(100)-oriented Si slab with a 2×1 reconstruction and every dimer atom singly terminated by Cl, one impact of a neutral 15 eV Ar atom, incident along the normal, aimed at a point 0.1 Å from the middle of the widest gap between the top atoms, on a line that passes 1.90 Å from Si 1.2 Å below the top and 0.15 Å from Si 2.5 Å below the top, slab at 0 K, depths below the host's highest atom, negative above it
functional: r2SCAN molecular dynamics
remark: one trajectory, not a mean
depth of the incident particle at 1.3 fs: -4.63 Å
depth of the incident particle at 8.9 fs: -3.98 Å
depth of the incident particle at 16.6 fs: -3.33 Å
depth of the incident particle at 24.4 fs: -2.68 Å
depth of the incident particle at 32.3 fs: -2.03 Å
depth of the incident particle at 40.4 fs: -1.38 Å

clean (100) surface of tungsten, one impact of a neutral 15 eV He atom, 0° off-normal, 0 K slab, initial line of flight 1.65 and 1.80 Å from two W atoms of the top layer, depth z positive into the slab from the outermost host atom
functional: r2SCAN molecular dynamics
remark: one trajectory, not a mean
depth of the incident particle at 0.5 fs: -3.07 Å
depth of the incident particle at 2.9 fs: -2.42 Å
depth of the incident particle at 5.4 fs: -1.77 Å
depth of the incident particle at 7.9 fs: -1.12 Å
depth of the incident particle at 10.5 fs: -0.48 Å
depth of the incident particle at 13.5 fs: 0.16 Å